- V2Ni3Si (#194): r²SCAN formation energy from the elements -0.43 eV per atom